Calculated properties

PBEsol run on W2AlInO8 (space group Cm) finished: polycrystalline transverse sound velocity = 3.654 km/s, elastic Debye temperature θ_D = 548.0 K
PBEsol run on NaScCdH6 (space group P-6) finished: polycrystalline transverse sound velocity = 2.648 km/s, elastic Debye temperature θ_D = 411.5 K